Computed values

- non-crystalline In-Zn oxide of metal composition In:Zn = 1:2, Zn atom (neighbours O at 1.94, 1.94 and 1.98 Å; H at 1.81 Å; nearest metal Zn at 2.73 Å; 1.81 Å from the defect) at an O vacancy holding one H (charge +1; as H on metal; the missing O was bonded to 4 Zn; nearest metals Zn at 1.9 Å, Zn at 1.9 Å, Zn at 2.0 Å, Zn at 2.5 Å and Zn at 3.5 Å): LAK on r²SCAN geometries (remark: such values missed their lab check; a learned potential made the glass; the sign means little, as η is near 1) nuclear quadrupole coupling constant C_Q of ⁶⁷Zn 15.3 MHz, asymmetry ηQ of the quadrupole coupling tensor 0.90
- non-crystalline In-Zn oxide of metal composition In:Zn = 1:5, Zn atom (bonded to 4 O; 2.25 Å from the defect) at interstitial H (charge +1; as a hydroxyl; nearest metals Zn at 2.2 Å, Zn at 2.3 Å, Zn at 2.4 Å, Zn at 2.5 Å and Zn at 2.6 Å): LAK on r²SCAN geometries (remark: such values missed their lab check; a learned potential made the glass) nuclear quadrupole coupling constant C_Q of ⁶⁷Zn 16.2 MHz
- non-crystalline Ga-Zn oxide of metal composition Ga:Zn = 1:2, Zn atom (bonded to 3 O; to 4 O without the defect; 3.00 Å from the defect) at interstitial H (charge -1; as a hydroxyl; nearest metals Zn at 2.4 Å, Ga at 2.6 Å, Zn at 2.6 Å, Ga at 2.6 Å and Zn at 3.0 Å): LAK on r²SCAN geometries (remark: such values missed their lab check; a learned potential made the glass; metals trap two of the electrons, and in HSE06 such forms are almost never as stable as charge +1) nuclear quadrupole coupling constant C_Q of ⁶⁷Zn -21.0 MHz
- amorphous In-Zn oxide (In:Zn = 2:1), Zn atom (bonded to 4 O; to 5 O without the defect; 3.68 Å from the defect) at an O vacancy (charge +2; the missing O was bonded to 3 In and 1 Zn; nearest metals Zn at 2.1 Å, In at 2.4 Å, In at 2.5 Å, In at 3.0 Å and Zn at 3.7 Å): LAK on r²SCAN geometries (remark: such values missed their lab check; a learned potential made the glass; includes a lasting rearrangement of the glass) nuclear quadrupole coupling constant C_Q of ⁶⁷Zn -13.9 MHz
- In-Ga-Zn oxide (amorphous, 3:2:1 metal atomic ratio), Zn atom (bonded to 4 O at 1.88 to 2.16 Å), sample 4, generated by quenching, no defect introduced: r²SCAN with semicore states (remark: such values missed their lab check; a learned potential made the glass) nuclear quadrupole coupling constant C_Q of ⁶⁷Zn 31.4 MHz
- non-crystalline In-Zn oxide of metal composition In:Zn = 1:1, Zn atom (bonded to 4 O; 3.33 Å from the defect) at an O vacancy with one H 2.0 Å away (charge -1; as H on metal; the missing O was bonded to 3 In and 1 Zn; the metals nearest to the vacant site are Zn at 1.5 Å, In at 2.0 Å, In at 2.3 Å, In at 2.8 Å and In at 3.0 Å): r²SCAN (remark: such values missed their lab check; a learned potential made the glass; it may ionize in a larger cell; metals trap two of the electrons, and in HSE06 such forms are almost never as stable as charge +1) nuclear quadrupole coupling constant C_Q of ⁶⁷Zn -16.9 MHz, asymmetry ηQ of the quadrupole coupling tensor 0.87
- amorphous Ga-Zn oxide (Ga:Zn = 1:5), Zn atom (with a share of the trapped electrons; neighbours O at 2.03, 2.04 and 2.13 Å; nearest metal Zn at 2.61 Å; 2.01 Å from the defect) at an O vacancy holding one H (charge -1; as H on metal; the missing O was bonded to 4 Zn; nearest metals Zn at 1.9 Å, Zn at 2.0 Å, Zn at 2.1 Å, Zn at 2.2 Å and Zn at 3.4 Å): HSE06 on r²SCAN geometries (remark: such values missed their lab check; a learned potential made the glass; it may ionize in a larger cell; metals trap two of the electrons, and in HSE06 such forms are almost never as stable as charge +1) nuclear quadrupole coupling constant C_Q of ⁶⁷Zn 17.7 MHz, asymmetry ηQ of the quadrupole coupling tensor 0.84
- non-crystalline In-Zn oxide of metal composition In:Zn = 1:3, Zn atom (bonded to 4 O at 1.88 to 2.04 Å), sample 6, generated by quenching, no defect introduced: r²SCAN with semicore states (remark: such values missed their lab check; a learned potential made the glass) nuclear quadrupole coupling constant C_Q of ⁶⁷Zn 16.2 MHz
- In-Ga-Zn oxide (amorphous, 1:3:6 metal atomic ratio), Zn atom (bonded to 4 O at 1.92 to 2.16 Å), sample 5, generated by quenching, no defect introduced: r²SCAN with semicore states (remark: such values missed their lab check; a learned potential made the glass) nuclear quadrupole coupling constant C_Q of ⁶⁷Zn 33.2 MHz
- amorphous In-Ga-Zn oxide (In:Ga:Zn = 5:1:3), Zn atom (bonded to 4 O; 2.45 Å from the defect) at interstitial H (charge +1; as a hydroxyl; nearest metals Zn at 2.4 Å, Zn at 2.5 Å, Zn at 2.5 Å, In at 2.6 Å and In at 2.7 Å): LAK on r²SCAN geometries (remark: such values missed their lab check; a learned potential made the glass; the structure isn't a minimum in HSE06; includes a lasting rearrangement of the glass) nuclear quadrupole coupling constant C_Q of ⁶⁷Zn -22.3 MHz
- In-Ga-Zn oxide (amorphous, 1:3:2 metal atomic ratio), Zn atom (bonded to 4 O; 2.70 Å from the defect) at interstitial H (charge -1; as a hydroxyl; nearest metals Ga at 2.4 Å, Ga at 2.7 Å, Ga at 2.7 Å, Zn at 2.7 Å and Zn at 2.7 Å): LAK on r²SCAN geometries (remark: such values missed their lab check; a learned potential made the glass; metals trap two of the electrons, and in HSE06 such forms are almost never as stable as charge +1; includes a lasting rearrangement of the glass) nuclear quadrupole coupling constant C_Q of ⁶⁷Zn 18.6 MHz
- amorphous Ga-Zn oxide (Ga:Zn = 1:1), Zn atom (bonded to 4 O; 3.42 Å from the defect) at interstitial H (charge -1; as H on metal; nearest metals Ga at 1.5 Å, Zn at 2.8 Å, Zn at 2.9 Å, Ga at 3.1 Å and Ga at 3.2 Å): LAK on r²SCAN geometries (remark: such values missed their lab check; a learned potential made the glass; usually not the lowest form at this charge; the sign means little, as η is near 1) nuclear quadrupole coupling constant C_Q of ⁶⁷Zn 14.1 MHz
- In-Ga-Zn oxide (amorphous, 2:1:3 metal atomic ratio), Zn atom (bonded to 4 O; 2.39 Å from the defect) at interstitial H (charge +1; as a hydroxyl; nearest metals Zn at 2.4 Å, Zn at 2.4 Å, In at 2.5 Å, In at 2.6 Å and In at 2.7 Å): HSE06 on r²SCAN geometries (remark: such values missed their lab check; a learned potential made the glass) nuclear quadrupole coupling constant C_Q of ⁶⁷Zn 17.9 MHz
- In-Ga-Zn oxide (amorphous, 1:1:2 metal atomic ratio), Zn atom (neighbours O at 1.83, 1.90 and 1.92 Å; nearest metal Zn at 2.84 Å; 2.75 Å from the defect) at an O vacancy (charge +2; the missing O was bonded to 2 In and 2 Zn; nearest metals Zn at 1.8 Å, In at 2.3 Å, In at 2.3 Å, Zn at 2.8 Å and Ga at 3.3 Å): r²SCAN (remark: such values missed their lab check; a learned potential made the glass) nuclear quadrupole coupling constant C_Q of ⁶⁷Zn 56.2 MHz, asymmetry ηQ of the quadrupole coupling tensor 0.43
- In-Ga-Zn oxide (amorphous, 1:4:1 metal atomic ratio), Zn atom (bonded to 4 O; 2.40 Å from the defect) at interstitial H (charge +1; as a hydroxyl; nearest metals Ga at 2.3 Å, Zn at 2.4 Å, Zn at 2.4 Å, Ga at 2.7 Å and Ga at 3.0 Å): LAK on r²SCAN geometries (remark: such values missed their lab check; a learned potential made the glass; the sign means little, as η is near 1) nuclear quadrupole coupling constant C_Q of ⁶⁷Zn -28.5 MHz
- amorphous In-Ga-Zn oxide (In:Ga:Zn = 5:1:6), Zn atom (bonded to 4 O at 1.98 to 2.05 Å), defect-free, quenched sample 7: r²SCAN with semicore states (remark: such values missed their lab check; a learned potential made the glass; the sign means little, as η is near 1) nuclear quadrupole coupling constant C_Q of ⁶⁷Zn 14.2 MHz